Calculated properties

With GGA-PBEsol, we obtain for a 2D sheet of ordered W0.5Mo0.5Se2 a formation energy per atom of -0.53 eV/atom.
With WC, we obtain for In2MgPb (P6_3/mmc) (remark: doubtful: the k-mesh, or the interpolation on it, may be too coarse) a density of electronic states g(E) within roughly 0.2 eV on either side of the Fermi level of 0.405 states/eV per atom.
Calculations on Cl3HgLi (Pm-3m) with r²SCAN yield a V/N of 28.9 Å³ per atom.
Calculations on ordered Mg0.5Zn0.5O (P3m1) ((0001) biaxial strain, ε = +2%) with GGA-PBEsol yield an electron effective mass m* of 0.24 m0.
With r²SCAN, we obtain for IrMo (R-3m) a volumetric mass density of 16.09 g/cc, an average nearest-neighbor distance ⟨dNN⟩ of 2.747 Å, a cell length a of 2.747 Å, a lattice parameter c of 13.65 Å and a minimum nearest-neighbour distance for Ir of 2.747 Å.
Calculations on ordered Mo0.25W0.75 (Fm-3m) with MACE-MPA-0 (machine-learned potential) yield a lowest optical phonon frequency at Γ (imaginary shown as negative) of 172.9 cm-1.
Calculations on BC3CoSc3 (Cm) (+1.5% uniaxial deformation along [100]) with GGA-PBE yield a density of electronic states g(E) within roughly 0.2 eV on either side of the Fermi level of 0.421 states/eV per atom, an E_strained − E_unstrained of 1.868 meV atom⁻¹ and a uniaxial normal stress (compression negative) of 3.739 GPa.
With GGA-PBE, we obtain for Ge2HfO8Si (Cmmm) (+3.6% uniaxial deformation along [010], cell otherwise fixed) a computed Eg (direct) of 2.253 eV.
Calculations on ClLiNY (R3m) with PBE+D3(BJ) yield a volumetric mass density of 3.798 g/cc, an average nearest-neighbor distance ⟨dNN⟩ of 2.378 Å, a cell length a of 3.518 Å, a lattice parameter c of 17.78 Å and a mean Y-site bond distance (CN = 3) of 2.236 Å.
With r²SCAN, we obtain for S2Se2TaW (P3m1) (pressurized to 6 GPa) a density of electronic states g(E) within roughly 0.2 eV on either side of the Fermi level of 0.414 states/eV per atom.
Calculations on Fe2Co2Pd3Ni (P2/m) (-0.8% biaxial strain in the (001) plane) with GGA-PBE yield a maximum first-shell bond length around cobalt of 2.719 Å and an out-of-plane strain normal to (001) of 0.495 %.
With r²SCAN, we obtain for rock-salt indium antimonide (Fm-3m) (+0.5% uniaxial deformation along [111]) (remark: doubtful: the k-mesh, or the interpolation on it, may be too coarse) a density of electronic states g(E) within roughly 0.2 eV on either side of the Fermi level of 0.608 states/eV per atom and a Fermi-surface average of vF of 9.779 10⁵ m/s.